bixbyite In2O3(111) ALD starting surface with 3.4 bridging hydroxyls (OH) per nm², reaction OH* + EtSH → SEt* + H2O (surface group's replacement), 1.78 nm² cell by r2SCAN+rVV10 → In-S bond length of the newly formed bond in the product 2.69 Å